First-principles data

an isolated system of one neutral neon atom and one neutral lanthanum atom (lowest electronic state found, relative to the separate atoms) was studied in scalar-relativistic LDA (remark: not checked against measurements), where its interatomic potential energy U(r) at r = 0.5 Å equals 1040.5 eV, its interatomic potential energy U(r) at r = 0.6 Å equals 607.7 eV, its interatomic potential energy U(r) at r = 0.7 Å equals 369.2 eV, its interatomic potential energy U(r) at r = 0.8 Å equals 222.3 eV, its interatomic potential energy U(r) at r = 0.9 Å equals 135.4 eV and its interatomic potential energy U(r) at r = 1 Å equals 84.84 eV. an isolated system of one neutral cobalt atom and one neutral tin atom (lowest electronic state found, relative to the separate atoms) was studied in scalar-relativistic CCSD(T) (remark: not checked against measurements; less sure, as one determinant describes the pair poorly), where its interatomic potential energy U(r) at r = 1.2 Å equals 64.13 eV, its interatomic potential energy U(r) at r = 1.8 Å equals 2.725 eV, its interatomic potential energy U(r) at r = 2 Å equals -0.240 eV and its interatomic potential energy U(r) at r = 2.2 Å equals -1.281 eV.